Formula; Space group; Case; Theory; Remark; Result
α-cristobalite SiO2(101) surface with 4.9 single silanol groups per nm²; -; band of the O-H stretch of weakly hydrogen-bonded OH bonded to Hf and Si (one mode per cell) at the reacting site after the step O-HfI3* + NH3 → O-HfI2(NH2)* + HI (earlier: HfI4 binds at O-H and loses I as HI), 1.6 nm² cell; GGA-PBEsol; "another conformer than in r2SCAN+rVV10; the product may have lower forms"; average interatomic distance in the bonds that stretch 0.986 Å
borophosphosilicate glass with three B and two P to 14 Si (modelled as Si28B6P4O75); -; reaction Si-O + CH3OH → Si-OCH3 + H-O of one molecule with one Si-O bond, at one 1.66 Å bond picked for a low transition state, with the attacked Si bonded to 4 O, and the leaving O to 1 P and 1 Si at an angle of 123° to the bond, with the molecule beside it, before it reacts; r2SCAN+rVV10; "the glass is a bond-switching model; other bonds change too"; "Bader charge on the attacked Si atom 3.26 e; Bader effective charge of the departing O atom -1.59 e; net Bader charge on the reacting molecule's O -1.21 e; partial charge (Bader) on the transferred H 0.65 e"
F on O's site in amorphous In-Ga oxide (In:Ga = 1:5); -; mean over 6 sites with 1 In + 2 Ga around the replaced O; HSE; "a learned potential made the glass; not checked against measurements; some of its traps are shallow in r2SCAN, and may ionise in a larger cell"; (+1/-1) transition level below the conduction band -0.33 eV
H/Si(110) (H-capped everywhere but the reacting site); -; "band of the rock of GeH3 bonded to Si (mixed with the motion of the slab's own bonds; 2 modes per cell) at the reacting site after the step Ge2H6(g) → GeH3* + GeH3* (at two bonded surface atoms (bare Si and bare Ge)), 1.3 nm² cell"; r2SCAN+rVV10; the product may have lower forms; contrib. of named motion to band 72 %
amorphous oxide of In and Ga in the atomic ratio 3:1; -; "In atom (bonded to 6 O; 3.93 Å from the defect) at an O vacancy (charge +2; the missing O was bonded to 3 In and 1 Ga; nearest metals In at 2.0 Å, In at 2.0 Å, Ga at 2.2 Å, In at 2.6 Å and Ga at 3.7 Å)"; r²SCAN; "such values missed their lab check, which had only other elements; a learned potential made the glass"; "¹¹⁵In NQCC (C_Q) 136 MHz; asymmetry parameter η of the electric field gradient tensor 0.41"
gaseous AuI2; -; name: gold diiodide; binary-encounter-Bethe (BEB) theory on G0W0 levels//ωB97X-D3(BJ); not checked against measurements; "total cross section for ionization by electron impact at 10 eV 0.233 Å²; total cross section for ionization by electron impact at 12 eV 1.81 Å²; total cross section for ionization by electron impact at 15 eV 4.99 Å²; total cross section for ionization by electron impact at 20 eV 9.24 Å²; total cross section for ionization by electron impact at 30 eV 14.2 Å²; total cross section for ionization by electron impact at 50 eV 17.2 Å²"
monoclinic HfO2; P21/c; Ca on Hf's site next to F on O's site, charge 0, spin 1/2, on the O site with 3 Hf at a mean 2.08 Å, about C1 symmetry, nucleus: Ca with 1 F at 2.23 Å and 6 O at 2.25 to 2.38 Å, part of the defect, 2.35 Å from the atom with the most spin; HSE; "this charge is never the stable one; the sign means little, as η is near 1"; "quadrupole coupling constant e²qQ/h of ⁴³Ca 3.37 MHz; ηQ 0.94"
Ge; -; Al–Bi complex (Al(Ge)–Bi(Ge)), at the measured lattice, charge 0, C3v symmetry, local vibrational mode: the 2nd highest of 2, mainly a stretch of Bi-Al; HSE; -; harmonic wavenumber for a supercell of 64 lattice sites with single-k-point sampling 310 cm^-1
monoclinic ZrO2; -; Sc-for-Zr substitution, charge +1, spin 1, about C1 symmetry, nucleus: O with 3 Zr at 2.05 to 2.22 Å, 4.08 Å from the atom with the most spin; HSE; a lower, rearranged state exists; p-projected spin magnetization within the atom's PAW sphere 0.086 electrons
reactant complex of the gas-phase ligand exchange Ta((CH3)3CN)(N(CH3)2)3 + SiH2Cl2 → TaH((CH3)3CN)(N(CH3)2)2 + SiHCl2N(CH3)2; -; singlet; ωB97X-D3(BJ); -; "Si–N distance (bond formed in the reaction) 1.97 Å; MBO(Si–N) for the bond formed during the reaction 0.66"
wurtzite GaN; P63mc; Cd on Ga's site next to interstitial F, in its lowest form at each charge; DD-r2SCAN; "the spin is unsure; not checked against measurements"; "(0/-1) acceptor level above the valence band 0.90 eV; pressure coefficient of the (0/-1) transition level relative to the valence band maximum -17 meV/GPa; d(EC − ET)/dp, 0/-1 level 55 meV/GPa"
the reaction NH2NH* → NH2* + NH* on Ni(111); -; -; RPBE//rev-vdW-DF2; -; activation energy from the adsorbed reactant 0.66 eV
zinc-blende ZnS; -; Pb-for-Zn substitution, net spin 0 μB at charge +2 and 1 μB at charge +1; HISS; this method missed its lab check; "(+2/+1) double donor level above the valence band 0.97 eV; (+2/+1) double donor level below the conduction band 2.96 eV"
cluster of 2 Bi atoms on the bare InP(110) surface; -; unreacted with the surface; HSE06+D3(BJ)//r2SCAN+rVV10; the same calculation in r2SCAN+rVV10 missed its lab check; total energy difference, heaped or upright configuration minus flat-lying configuration 1.03 eV
SiH3N(CH3)2 on the Si-terminated CoSi2(111) surface with a precoverage of 4.0 Cp per nm²; -; 1.49 nm² cell; optB88-vdW//rev-vdW-DF2; "the same calculation in rev-vdW-DF2 missed its lab check on clean surfaces; an adsorbed state may be short-lived; the layer has a lower arrangement that the search missed"; adsorbate binding energy (negative = attractive) -0.69 eV
In-Ga-Zn oxide (amorphous, 2:3:1 metal atomic ratio); -; "O atom (bonded to 2 In and 2 Ga; 2.64 Å from the defect) at an O vacancy holding two H (charge +2; as one H on metal and a hydroxyl; the missing O was bonded to 2 In and 2 Ga; nearest metals Ga at 1.9 Å, Ga at 2.4 Å, In at 2.5 Å, In at 3.0 Å and In at 3.4 Å)"; r²SCAN; "such values missed their lab check; a learned potential made the glass"; "C_Q (e²qQ/h) of ¹⁷O -2.86 MHz; asymmetry parameter η of the electric field gradient tensor 0.45"
SiC; P63mc; Cu_i at the (0001) double Shockley stacking fault (2SSF) of type (6,2), 4H polytype, Zhdanov numbers counted towards the Si face, charge +1; PBEsol on rescaled r2SCAN geometries (VASP); "not checked against measurements; the roomier sites of the hexagonal layers at the fault's edges weren't tried; uncertain by about 0.01 eV from the potential step across the fault"; ΔE_seg, lowest-energy site close to the fault middle, measured from the energetically favoured side of the polar fault, negative when bound 0.006 eV
amorphous In-Ga oxide (In:Ga = 1:2); -; "O atom (bonded to 1 In and 2 Ga; 2.83 Å from the defect) at an O vacancy holding one H (charge -1; as H on metal; the missing O was bonded to 2 In and 2 Ga; nearest metals In at 1.8 Å, Ga at 2.0 Å, In at 2.1 Å, Ga at 2.5 Å and Ga at 3.7 Å)"; LAK on r2SCAN geometries; "such values missed their lab check; a learned potential made the glass; metals trap two of the electrons, and in HSE06 such forms are almost never as stable as charge +1"; C_Q (e²qQ/h) of ¹⁷O 4.53 MHz
clean In0.5Ga0.5As(110) surface; -; "etch step *Ga + *AsH2 + HF(g) → *Ga-F + AsH3(g) (HF turning AsH2 into AsH3, with its F going to Ga; once the site has reacted with 2 HF), 1.46 nm² cell"; RPBE//r2SCAN+rVV10; "not checked against measurements; a better way to the gas may need less; a higher saddle may lie on the way; the alloy is an ordered stand-in; the saddle covers only a later part of the step"; overall barrier height (greatest energy of any state above any preceding one, desorption steps included) 0.67 eV
clean Ta(110); -; "C atom (in C8H10O2Ru; bonded to 3 C and Ru; one of 2 alike) of the adsorbed product of the step Ru(dmbd)(CO)3 → Ru(dmbd)(CO)2* + CO* (dmbd = 2,3-dimethylbutadiene), coverage 0.81 per nm²"; RPBE ΔSCF on r2SCAN+rVV10 geometries; "not checked against measurements; the product may have lower forms"; core-level C 1s binding-energy shift (relative to C bonded to 3 C and Ru in gaseous Ru(dmbd)(CO)3, after adding the adsorbate-free surface's work function) -1.75 eV
glassy InGaZnO4; -; reaction In-O + NH3 → In-NH2 + H-O of one molecule with one In-O bond, at one 2.13 Å bond picked as typical, with the attacked In bonded to 5 O, and the leaving O to 1 Ga, 2 Zn and 1 In at angles of 110°, 114° and 116° to the bond; transition-state theory on r2SCAN+rVV10; "not checked against measurements; a learned potential made the glass; other bonds change too; includes the molecule's move from another atom, where it may react more easily; rough, as the saddle's unstable mode wasn't resolved; no tunnelling or back reaction"; "base-10 logarithm of the ZPE-inclusive rate prefactor in s⁻¹ at 25 °C 14.2; base-10 logarithm of the ZPE-inclusive rate prefactor in s⁻¹ at 400 °C 13.5; base-10 logarithm of the ZPE-inclusive rate prefactor in s⁻¹ at 900 °C 13.3"
PF3 adsorbed on Si-terminated IrSi(011) (axes b < a < c) precovered with 16.5 Si per nm²; -; 1.57 nm² cell; r2SCAN+rVV10//rev-vdW-DF2; the same calculation in rev-vdW-DF2 missed its lab check on clean surfaces; adsorbate binding energy (negative = attractive) -0.35 eV
amorphous oxide of In and Zn in the atomic ratio 1:1; -; "O atom (bonded to 3 In and 1 Zn; to 4 In without the defect; 3.82 Å from the defect) at an O vacancy holding two H (charge +2; as one H on metal and a hydroxyl; the missing O was bonded to 3 In; nearest metals In at 1.9 Å, In at 2.3 Å, In at 2.7 Å, Zn at 3.3 Å and Zn at 3.4 Å)"; r²SCAN; "not checked against measurements; a learned potential made the glass; includes a lasting rearrangement of the glass; without the cell's charged background, about 0.2 eV higher per unit of positive charge; with the core hole its sign may differ"; "initial-state oxygen 1s core-electron binding energy minus its mean value in the film without defects 0.18 eV; O 1s binding energy shift in the initial-state approximation, relative to the same atom without the defect -0.02 eV"
gaseous Ce(C13H28N3)3 (C13H28N3 has SMILES CC(C)N=C([N-]C(C)C)N(C(C)C)C(C)C); -; from the crystal with space group P21/c, 4 formula units per primitive cell; rev-vdW-DF2; -; "μ 0.68 D; d_avg(Ce–N) 2.528 Å"